1. WMo₃Te₂S₆ (Pm): DFT (r2SCAN) (remark: doubtful: it includes the strain energy of another functional's geometry) formation energy referenced to the Pmm2 phases of WMo₃Te₈ and WMo₃S₈ 23.88 meV atom⁻¹